First-principles data

r2SCAN+rVV10 predicts that the reaction MoO2Br* + H2 → MoHOBr(OH)* on methyl-terminated amorphous SiO2 (model SiOCH, 2.8 Si-CH3 nm⁻² and 1.4 OH nm⁻²) with MoO2Br2 chemisorbed via O-H* + MoO2Br2 → O-MoO2Br* + HBr (1.45 nm² of surface per supercell) (remark: one patch of a glass that a learned potential made; the slab may have a lower form) has a product-state length of the newly formed H–O bond of 0.96 Å and a product-state length of the newly formed Mo–H bond of 1.69 Å. r2SCAN+rVV10 gives the reaction AsH3 → AsH2* + H* (with the H going to the surface's O) on non-crystalline HfO2 with 6.7 surface OH groups per square nanometer (1.19 nm² of surface per supercell) (remark: one patch of a glass that a learned potential made; other bonds change too) a product-state length of the newly formed H–O bond of 1.00 Å and a product-state length of the newly formed As–Hf bond of 2.82 Å.